Q: What does GGA-PBE give for Sr₂RhO₂S₂ (Imm2) (uniaxially strained by +0.75% along [001])?
A: The total magnetic moment per atom is 0.12 μB per atom.

Q: What does GGA-PBE give for Mn₂Co₄TlGa (R-3m)?
A: The total magnetic moment per atom is 1.08 μB per atom.